{"compound": "orthorhombic LiRhZrO₄", "space_group": "Imma, no. 74", "method": "HSE", "theoretical Eg (direct) [eV]": 3.03, "theoretical band-gap energy (incl. SOC) [eV]": 3.04}